Calculated properties

compound & space group & functional & result \\
\hline
CaAuIn4 & Pmma & DFT (r2SCAN) & spectral width of the hyperbolic regime 0.00 eV; average interband contribution to Im(ε) in the 800–2500 nm range 63 \\
K2NpSnO6 & Fm-3m & r²SCAN+U & unsigned on-site spin magnetic moment (Np, w/ SOC) 0.96 μB \\